Simulation summary

| Compound | Symmetry | System | Method | Remark | Result | experimental value |
|---|---|---|---|---|---|---|
| CdMg$_{4}$S$_{5}$ | I-4m2, No. 119 | (100) surface, 4.0-Å-thick slab | DFT-PBEsol | - | VBM depth below vacuum 6.27 eV | - |
| Mg$_{2}$S$_{3}$Sn | Immm, No. 71 | - | DFT-PBE | - | hole effective mass (harmonic mean over directions) 0.232 m₀ | - |
| niobium disulfide | P-3m1, No. 164 | - | vdW-DF | - | E$_{f}$ -1.24 eV/atom | NbS2 (phase not stated): formation enthalpy = -356 kJ/mol, or -1.23 eV/atom (298.15 K) |
| WMoTe4 | Pmma | sheet, 1 layer | DFT-PBEsol | - | E$_{vac}$ − E$_{CBM}$ 3.66 eV | - |
| HfSe$_{2}$Te$_{2}$W | P-6m2, No. 187 | Sb$_{\mathrm{Te}}$, site fraction 1/8 | r2SCAN+D3(BJ) | doubtful: the cell's symmetry or starting geometry may have kept it from a lower structure | unit-cell parameter a 3.401 Å; unit-cell edge length c 14.32 Å; ⟨d⟩ from the doped site to its 3 NNs 2.992 Å; relative change in volume per atom -3.532 % | - |
| InSe$_{4}$V | P2/m, No. 10 | - | PBE+D3(BJ) | - | volume per atom 22.0 Å³ per atom | - |
| C$_{5}$GeSi$_{6}$ | R3, No. 146 | As$_{\mathrm{Ge}}$, site fraction 1/4 | DFT-PBEsol | - | unit-cell parameter a 5.560 Å; unit-cell edge length c 15.82 Å; ⟨d⟩ from the doped site to its 4 NNs 2.259 Å; relative change in volume per atom -0.174 % | - |
| O$_{8}$Ti$_{3}$Zr | C222, No. 21 | Nb$_{\mathrm{Ti}}$ (site 2 of 2), site fraction 1/9 | optB86b-vdW | doubtful | net magnetic moment of the simulation cell (spin only) 0.332 μ_B; max. atomic spin moment m$_{s}$ 0.059 μ_B | - |
| CdHgS$_{4}$Sn | I-4, No. 82 | Sn$_{\mathrm{Hg}}$[0], 35-atom simulation cell, with respect to the elemental phases | DFT-PBE | - | formation energy E$_{f}$ 0.24 eV | - |
| Si2GeSn | R3m | neutral Ge-on-Sn antisite, 28-atom cell | DFT-PBEsol | - | mean outward displacement of first-shell atoms from the defect site -0.134 Å; maximum displacement of a host atom from its unrelaxed position 0.135 Å | - |
| C$_{2}$NbTi | R-3m, No. 166 | (11-20) surface, 6.2-Å-thick slab | DFT-PBEsol | - | electron work function 3.97 eV | - |
| AgAs$_{2}$CuS$_{2}$ | Pmn2$_{1}$, No. 31 | (100) surface, 3.9-Å-thick slab | DFT-PBE | - | mean NN distance 2.277 Å; vertical distance between the film's topmost and bottommost nuclei 2.555 Å; separation of the closest pair of atoms 2.209 Å | - |